Simulation summary

When HfSiO4 (hafnon (zircon structure), I41/amd) is measured, the formation enthalpy is -2050.6 kJ/mol (298 K, drop solution calorimetry). Within PBE, HfSiO₄ (P2₁/c, no. 14) is found to have a formation energy from the elements of -2.86 eV atom⁻¹.

Within revPBE, Ti₂SrBaO₆ (Pmm2, no. 25) (superlattice with a 1 + 1 repeat) is found to have an atomic volume of 13.1 Å³ per atom.

In experiments on NbNaO3 (Pbcm), the density is 4.57 g/cm³ (theoretical (X-ray) density). Within r2SCAN, NbNaO₃ (Amm2, no. 38) is found to have a lattice parameter a of 3.911 angstrom, a b-axis length of 5.604 angstrom, a lattice constant c of 5.674 angstrom, a ρ_calc of 4.377 g cm⁻³, a ⟨d_NN⟩ of 2.005 angstrom and an average nearest-neighbor distance around Nb (CN = 6) of 1.990 angstrom.

Within GLLB-SC, Sn₂Ge₂SSeTe₂ (Pm, no. 6) (superlattice with a 4 + 4 repeat) is found to have an electron band mass of 0.26 mₑ.

Within r2SCAN, V₂Cs₂I₃Br₃ (P3̄m1, no. 164) (superlattice with a 2 + 2 repeat) (remark: not the ground state; doubtful) is found to have a m_h* (harmonic average over directions) of 4.298 mₑ.

Within PBE, Fe4NiPtB6 (C2/m) (2 + 2 superlattice) is found to have an average nearest-neighbor distance around Ni (CN = 7) of 2.158 angstrom and an average nearest-neighbor distance around Pt (CN = 7) of 2.255 angstrom.

Within PBE+D3(BJ), WTaS₄ (P6̄m2, no. 187) is found to have an atomic volume of 18.1 Å³ per atom.

Sc2NbVSi4 (Pm) (1 + 1 superlattice) was studied in TPSS, where its calculated band gap equals 0.00 eV.